We ran HSE06+D3 on K₂H(NH₂) (space group Cm, no. 8) and found that its total magnetic moment per atom is 0.00 μB per atom.
When WOsRh₂ (space group P4/mmm, no. 123) is calculated with r²SCAN, the total magnetic moment per atom is 0.00 μB per atom.